Calculated properties

compound & space group & system & theory & remark & result \\
\hline
TaNb3Co8 & P-4m2 & Ti substituting for Nb (next to 12 Co and 4 Nb), 1 in 6 & PBEsol & - & DOS within ~0.4 eV of EF 1.424 states/eV per atom \\
BaSrPd₄As₄ & C2/m, no. 12 & neutral As monovacancy (site 2 of 2), 30-atom simulation cell & r²SCAN & - & DOS within ~0.4 eV of EF 0.449 states/eV per atom \\
MoSi₃C₄ & P3m1, no. 156 & N-for-C substitution (site 4 of 4), 1 out of 16 & PBEsol & - & DOS within ~0.4 eV of EF 0.271 states/eV per atom \\
RuWO₅ & Amm2, no. 38 & - & r²SCAN & - & DOS within ~0.4 eV of EF 0.243 states/eV per atom \\
MnV₃Al₂B₄ & Cm, no. 8 & - & PBEsol & - & DOS within ~0.4 eV of EF 0.699 states/eV per atom; excess enthalpy over a mechanical mixture of Cmmm Mn₂AlB₂ and Cmmm V₂AlB₂ -6.113 meV atom⁻¹ \\
A15 V₃Si & Pm3̄n, no. 223 & Fe-for-vanadium substitution, 1 out of 24 & PBEsol & - & DOS within ~0.4 eV of EF 1.134 states/eV per atom \\
GeSiC & P3m1, no. 156 & neutral antisite Si on the C sublattice (next to 1 Ge and 3 Si), 24-atom simulation cell & r²SCAN & - & DOS within ~0.4 eV of EF 0.184 states/eV per atom \\
SrAuSi₃ & I4mm, no. 107 & Cd-for-Au substitution, +0.75% biaxial strain in the (001) plane (indexed on the ordered cell), 1 in 9 & r²SCAN & - & DOS within ~0.4 eV of EF 0.226 states/eV per atom \\
Nb4C3N & Fmm2 & neutral C vacancy (site 1 of 2), 24-atom cell & SCAN & - & DOS within ~0.4 eV of EF 0.560 states/eV per atom \\
WC-type NbN & - & neutral C interstitial, 36-atom simulation cell & PBEsol & - & DOS within ~0.4 eV of EF 0.161 states/eV per atom \\
TiNb3Mo2C3 & P3m1 & V substituting for Ti, 1 in 4 & LDA & - & DOS within ~0.4 eV of EF 0.519 states/eV per atom \\
LiC₆ & Cmmm, no. 65 & - & PBE+D3 & - & DOS within ~0.4 eV of EF 0.163 states/eV per atom \\
Zr2Ti2Mg3Cd & I4mm & - & PBEsol & - & DOS within ~0.4 eV of EF 0.754 states/eV per atom \\
GeSSe & P-3m1 & In substituting for Ge (next to 6 S), 1 in 8 & PBE+D3(BJ) & doubtful & DOS within ~0.4 eV of EF 0.292 states/eV per atom \\
Sr₂Sc₂CAs₂ & P6̄m2, no. 187 & P-for-C substitution, 1 out of 4 & LDA & - & DOS within ~0.4 eV of EF 0.369 states/eV per atom \\
SrCuNiAs₂ & I4̄m2, no. 119 & Ge-for-As substitution, 1 out of 10 & PBE & - & DOS within ~0.4 eV of EF 0.463 states/eV per atom \\
TiPt₂PdSi₄ & Pm, no. 6 & Sb-for-Si substitution (site 1 of 4), 25% Sb substitution & r²SCAN & - & DOS within ~0.4 eV of EF 0.523 states/eV per atom \\
W₂MoReS₈ & Pmm2, no. 25 & neutral W monovacancy (site 2 of 2), 24-atom simulation cell & PBE+D3(BJ) & doubtful: the cells may differ in a second way, such as a distortion that only some of them made, so their differences needn't come from the stated change & DOS within ~0.4 eV of EF 0.504 states/eV per atom \\
AgAl & P-6m2 & Si substituting for Al, under -0.8% of biaxial strain in the (0001) plane, 5.56% Si & LDA & - & DOS within ~0.4 eV of EF 0.259 states/eV per atom \\
AuAg₉In₂ & P4/mmm, no. 123 & Pt-for-Ag substitution (site 3 of 4), 11.1% Pt substitution & PW91 & - & DOS within ~0.4 eV of EF 0.331 states/eV per atom \\
ZrNbC₂ & R3̄m, no. 166 & - & r²SCAN & - & DOS within ~0.4 eV of EF 0.290 states/eV per atom \\
Cd₂SnSSe₂ & P3m1, no. 156 & Ga-for-Cd substitution (next to 6 Se), 25% Ga substitution & LDA & - & DOS within ~0.4 eV of EF 0.204 states/eV per atom \\
LaNiBN & P4/nmm, no. 129 & - & PBEsol & - & DOS within ~0.4 eV of EF 0.409 states/eV per atom \\
TiMo₃S₈ & P6̄m2, no. 187 & neutral Mo monovacancy (site 1 of 2), 36-atom simulation cell & GFN1-xTB (tight binding) & - & DOS within ~0.4 eV of EF 0.337 states/eV per atom \\